Computed values

a free-standing (010) film of 6 cation layers cut from polar orthorhombic (Pca21) ZrO2, polar axis c, with 2 HF taken up on each face per 27 Å² cell | HSE06 on r²SCAN+rVV10 geometries (remark: not checked against measurements; sensitive to the arrangement of H; the k-mesh can miss a band edge) | depth of the valence band maximum below the higher of the two surface vacuum levels 8.09 eV | ionization energy (IE) on the side with the lower vacuum energy 7.94 eV | χ (face with higher E_vac) 2.39 eV | lower-vacuum-level-side electron affinity 2.23 eV | calculated E_gap (counting any surface states) 5.7 eV
free-standing Hf0.5Zr0.5O2 slab (parent phase: monoclinic P21/c, orientation: (010), cation layers: 6), Hf/Zr in alternate layers, double-sided adsorption, 1 NH3 per side, cell area 27 Å² | r²SCAN+rVV10 (remark: not checked against measurements; sensitive to the arrangement of H; the k-mesh can miss a band edge) | depth of the valence band maximum below the higher of the two surface vacuum levels 6.25 eV | ionization energy (IE) on the side with the lower vacuum energy 6.21 eV | χ (face with higher E_vac) 2.24 eV | lower-vacuum-level-side electron affinity 2.20 eV | calculated E_gap (counting any surface states) 4.0 eV
substrate-free HfO2 film with a thickness of 5 cation layers, cut parallel to the (111) plane of the polar Pca21 crystal, c-axis polarization, 4 H2O added to each side of the slab, in-plane cell area 45 Å² | r²SCAN+rVV10 (remark: the same calculation in HSE06 missed its lab check; some molecules are loosely bound and turn easily; sensitive to the arrangement of H; the k-mesh can miss a band edge) | bulk-referenced ionization potential of the positively polarized surface 4.99 eV | ionisation energy I from bulk E_v at the surface with negative bound charge 6.74 eV